Calculated properties

Within DFT (r2SCAN), KBaP (#189) is found to have a modulus of rigidity of 14 GPa and a modulus of elasticity in tension of 37 GPa.
M23C6-type Mo2Cr21C6 (without spin polarization) was studied in DFT (r2SCAN), where its modulus of rigidity equals 144 GPa and its modulus of elasticity in tension equals 375 GPa.